First-principles data

With r2SCAN meta-GGA, we obtain for $\mathrm{Co_{Ge}}$ in Ge (spin magnetic moments of 2 and 3 μB in charge states -1 and -2, respectively) (remark: depends on the cell's size; the carrier changes its orbital on the way; this level is far from its measurements; such barriers missed their lab check, and real ones can be far lower) a height of the crossing point above the initial-state minimum in the configuration coordinate diagram, electron capture at q = -1 of 0.08 eV, a Marcus barrier for electron capture in charge state -1 of 0.12 eV and an activation barrier for capture of a hole at charge -2, Marcus model of 0.85 eV.